First-principles data

crystal & symmetry & case & functional & remark & result \\
\hline
hexagonal SrPdP & P6$_3$/mmc & - & r2SCAN & - & rms displacement at 298 K (Sr, c) 0.092 Å; rms displacement at 298 K (Sr, perpendicular to c) 0.096 Å; rms displacement at 298 K (Pd, c) 0.098 Å; rms displacement at 298 K (Pd, perpendicular to c) 0.093 Å; rms displacement at 298 K (P, c) 0.116 Å; rms displacement at 298 K (P, perpendicular to c) 0.090 Å \\
orthorhombic Rb$_2$Pt$_3$S$_4$ & Fmmm & - & r2SCAN+rVV10 & without LO-TO splitting & highest zone-center phonon 393 cm⁻¹ \\
orthorhombic CdZn$_3$Se$_4$ & Amm2 & CB electrons & HSE06+SOC & - & highest power factor over relaxation time (300 K) 1.5 ×10¹⁰ W/(m K² s); highest power factor over relaxation time (600 K) 4.0 ×10¹⁰ W/(m K² s); highest power factor over relaxation time (900 K) 7.1 ×10¹⁰ W/(m K² s) \\
rhombohedral La$_2$CoGaO$_6$ & R$\bar{3}$ & 600 K & r2SCAN+U & - & frequency below which heat is carried in 100 nm grains (50%) 105 cm-1; frequency below which heat is carried in 100 nm grains (90%) 397 cm-1 \\